Calculated properties

Task: estimate the r2SCAN meta-GGA result for rhombohedral ordered Sn₀.₅Ge₀.₅Te (R3m, rhombohedral) (temperature: 300).
Answer: phonon thermal conductivity κph in the direction where it is highest, from the Boltzmann equation with r2SCAN at 300 K 1.74 W m⁻¹ K⁻¹, direction-averaged phonon thermal conductivity of the isotopically pure crystal at 300 K from the Boltzmann transport equation with r2SCAN 1.48 W m⁻¹ K⁻¹, four-phonon (4ph) share of scattering among the phonons responsible for heat transport at 300 K from the Peierls–Boltzmann equation in r2SCAN 17.3 %, phonon MFP at 50% of cumulative κL at 300 K from the Boltzmann transport equation with r2SCAN 6.6 nm, κ_lat along the a axis at 300 K from the phonon Boltzmann equation in r2SCAN 1.74 W m⁻¹ K⁻¹ and κL along b at 300 K (r2SCAN, phonon BTE) 1.74 W m⁻¹ K⁻¹